DFT results

formula	symmetry	case	theory	remark	result
trigonal ThMg2Bi2	P-3m1, no. 164	(10-10) surface	DFT-r2SCAN	-	surface energy 0.48 J m⁻²
triclinic Gd2Mo4O15	P-1, no. 2	-	DFT-r2SCAN	the magnetic order is undecided	largest local moment 6.88 Bohr magnetons; magnetic polarization J 0.00 T; energy by which FM order is favored over the best competing order 0.0 meV per magnetic atom
orthorhombic ScPdZn	Cmcm, no. 63	-	DFT-r2SCAN	-	electrical resistivity of a square nanowire 8 nm wide at 300 K (r2SCAN) 23.1 micro-ohm cm
rhombohedral Zn(OH)2·H2O	R3, no. 146	(0001) surface	DFT-r2SCAN	perhaps lowered by a distortion	surface energy 0.36 J m⁻²
Li2BiSbS4	P2/m	-	r2SCAN+rVV10	-	ρ 4.75 g/cm3; energy above the convex hull of competing phases 24 meV per atom; atomization energy per atom 3.40 eV atom⁻¹
cubic Ta4Co25	I-43m, no. 217	-	DFT-r2SCAN	-	magnetization M 1.38 μB per atom
ThBiSb	Pnma	-	r2SCAN, intrinsic part, bands filled at 300 K	-	SHC for spin along the spin-current direction (r2SCAN) 38 ħ/e S/cm; intrinsic spin Hall conductivity calculated with r²SCAN 23 ħ/e S/cm
rhombohedral GaVO3	R-3, no. 148	double counting: following, bands: r2scan, kelvin: 600, wavelength: 633	r2SCAN+DMFT at 600 K with no U on the anions, paramagnetic, at long wavelengths	-	static electronic refractive index (DFT+DMFT) 2.63
rhombohedral LaAgOTe	R-3m, no. 166	-	TASK	-	excess of the minimum direct energy gap over Eg (DFT, TASK functional) 0.10 eV
orthorhombic BaAu2SnTe4	C2221, no. 20	-	DFT-HSE06	-	calculated smallest direct band-gap energy Eg,dir 0.98 eV
tetragonal Mg5ZnGa2	I4/mcm, no. 140	(112) surface	DFT-r2SCAN	-	surface energy 0.71 J m⁻²
orthorhombic YPS	Pnma, no. 62	-	derived from AMSET without the carriers' screening of phonons (r2SCAN's bands fitted to HSE06's, with spin-orbit coupling), and from the phonons' Boltzmann equation (r2SCAN)	-	peak p-type ZT at 900 K with the lattice thermal conductivity scaled from 300 K 0.28
monoclinic Tm3O4F	C2/c, no. 15	-	DFT-r2SCAN	4f moments left out	magnetization M 0.00 μB per atom
orthorhombic K2NaSbSe2S2	Fmm2, no. 42	-	r2SCAN+rVV10	-	εs 7.7
trigonal Y2CF2	P-3m1, no. 164	-	DFT-r2SCAN	-	atomic volume 14.7 Å³/atom
orthorhombic Na2PdP2	Cmcm, no. 63	(110) surface	r2SCAN+rVV10	-	VBM depth below vacuum 2.53 eV